DFT results

Calculations on HfGe₄SiN₈ (space group R3m) ((101̄0) plane strained biaxially by +1.6%) with DFT-PBEsol yield an energy relative to the unstrained cell of 6.994 meV/atom and a mean in-plane stress, positive in tension of 6.775 GPa.
With PET-OMat-S (machine-learned potential), we obtain for delta′-NbN (space group P6₃/mmc) (+1% biaxial (0001) strain at constant perpendicular cell length) an energy relative to the unstrained cell of 5.133 meV/atom and a mean in-plane stress, positive in tension of 7.361 GPa.
With SevenNet-0 (machine-learned potential), we obtain for Ti₃VO₈ (space group C2/m) (+3% [010] uniaxial strain) an energy relative to the unstrained cell of 5.968 meV/atom and a uniaxial stress, positive in tension of 6.293 GPa.
Calculations on ordered NiSi₀.₂₅Ge₀.₇₅ (space group Pm) (+1.5% [100] uniaxial strain, lateral dimensions fixed) with SevenNet-0 (machine-learned potential) yield an energy relative to the unstrained cell of 1.797 meV/atom and a uniaxial stress, positive in tension of 2.853 GPa.
Calculations on a 2D sheet of GeBiSbTe₄ (biaxially strained in plane by +2%) with DFT-PBEsol yield an energy relative to the unstrained cell of 5.697 meV/atom and a mean in-plane stress, positive in tension of 2.052 N/m.
Calculations on WMoS₂Se₂ (space group Cm) ((100) plane strained biaxially by -1%) with DFT (LDA) yield an energy relative to the unstrained cell of 3.122 meV/atom and a mean in-plane stress, positive in tension of -2.758 GPa.
With PET-OMat-S (machine-learned potential), we obtain for Zr₅TiN₆ (space group Pmmm) (-3% biaxial (001) strain at constant perpendicular cell length) an energy relative to the unstrained cell of 40.19 meV/atom and a mean in-plane stress, positive in tension of -19.77 GPa.
With rigid-ion Morse (force field), we obtain for rutile SnO2 (space group P42/mnm) (+0.75% biaxial strain in the (110) plane) an energy relative to the unstrained cell of 2.124 meV/atom and a mean in-plane stress, positive in tension of 3.723 GPa.
With PET-OMAD-S (machine-learned potential), we obtain for ordered Sn₀.₂₅Si₀.₂₅Ge₀.₅ (space group R3m) (+2% biaxial (101̄0) strain at constant perpendicular cell length) an energy relative to the unstrained cell of 8.533 meV/atom and a mean in-plane stress, positive in tension of 2.625 GPa.
With SevenNet-0 (machine-learned potential), we obtain for Bi2FeAlO6 (space group R3) (+2.4% uniaxial strain along [1-100], other dimensions held) (remark: not the ground state) an energy relative to the unstrained cell of 3.693 meV/atom and a uniaxial stress, positive in tension of 4.140 GPa.
Calculations on rock-salt SrSe (space group Fm-3m) (+1% biaxial strain in the (001) plane) with PET-MAD-S 1.6 (machine-learned potential) yield an energy relative to the unstrained cell of 2.099 meV/atom and a mean in-plane stress, positive in tension of 1.063 GPa.
Calculations on Hf3ZrO8 (space group C2/m) (-3% biaxial strain in the (001) plane, other dimensions held) with PET-OMAD-S+D3(BJ) (machine-learned potential) yield an energy relative to the unstrained cell of 34.99 meV/atom and a mean in-plane stress, positive in tension of -14.74 GPa.
Calculations on V2STe2 (space group P3m1) (-2.4% biaxial strain in the (0001) plane) with MACE-MPA-0 (machine-learned potential) yield an energy relative to the unstrained cell of 9.630 meV/atom and a mean in-plane stress, positive in tension of -2.726 GPa.
With PET-OMat-S (machine-learned potential), we obtain for YHf₂Ta (space group Pmm2) ((001) plane strained biaxially by -0.8%) an energy relative to the unstrained cell of 1.093 meV/atom and a mean in-plane stress, positive in tension of -0.980 GPa.
Calculations on Ge₂Si (space group Pmn2₁) (-3% [001] uniaxial strain) with MACE-MPA-0 (machine-learned potential) yield an energy relative to the unstrained cell of 4.882 meV/atom and a uniaxial stress, positive in tension of -2.259 GPa.
With DFT-PBEsol, we obtain for rutile HfO₂ (+2% [110] uniaxial strain) an energy relative to the unstrained cell of 6.006 meV/atom and a uniaxial stress, positive in tension of 7.566 GPa.